formula & system & method & remark & result \\
\hline
ZnO & fluorine at the oxygen position complexed with a vacant zinc site (FO–VZn), total magnetic moment 1 μB for q = 0 and 0 μB for q = -1 & DD-r²SCAN + one-dimensional multiphonon theory with HSE06 coupling & the carrier changes its orbital on the way; from an extrapolated curve; near or past the s-wave limit, so it only shows fast capture; such values missed their lab check badly, and real capture can be far faster & hole trapping cross-section at 300 K, direct multiphonon mechanism, trap charge -1 before capture 1.4e-13 cm² \\
the reaction CH3CHCHC* → CH2CHCHC* + H* on Rh(100) & - & harmonic transition-state theory on rev-vdW-DF2 & this method missed its lab check on barriers & log10 k_fwd (s⁻¹) at 200 °C 8.1; log10 k_fwd (s⁻¹) at 300 °C 8.8; log10 k_fwd (s⁻¹) at 400 °C 9.3; log10 k_b (s⁻¹ per site, unit coverages) at 300 °C 6.5 \\
clean m-ZrO2(-111) & N atom (in C12H29N3Ta; bonded to 2 C and Ta; one of 2 alike) of reacted Ta(NtBu)(NEt2)3 (split into C12H29N3Ta (on O and Zr) and C4H10N (on Zr)), θ = 0.56 nm⁻² & HSE06 ΔSCF on r²SCAN+rVV10 geometries & its lab check passed, but had no case like this; other products may be lower & N 1s core-level binding energy (CLBE, from the surface's pre-adsorption vacuum level, aligned to one measured peak) 403.54 eV \\
fourth intermediate in the aqueous cleavage of the Ti-O bond of Ti(OH)3-OSi(OH)3 (a cluster model of a silicate of Ti) by H2O2 (keeping its O-O bond) & 3 further explicit waters, etchant at 1 mol/L, a path on which the metal first binds the new group; at this point: with the bond whole and a new group other than water on the metal & B3LYP-D4/C-PCM & - & length of the Ti–O bond to the leaving group 2.210 Å \\